Calculated properties

compound; symmetry; theory; modulus of rigidity (Hill average) [GPa]; Hill Young's modulus EH [GPa]; highest zone-center phonon frequency of the computed cell [cm-1]; ΔE_mix vs. P63/mmc Ti and P63/mmc Sc [meV atom⁻¹]; Poisson's ratio (Voigt–Reuss–Hill average); longitudinal wave velocity of the polycrystalline aggregate [km s⁻¹]
ScTi; Pmma; PET-OMAD-S (machine-learned potential); 25.91; 68.88; 255.8; 75.68; 0.330; 5.118